Simulation summary

formula	symmetry	functional	ΔE_f [eV per atom]
HgSiF₆	Fm3̄m, cubic	r²SCAN	-2.69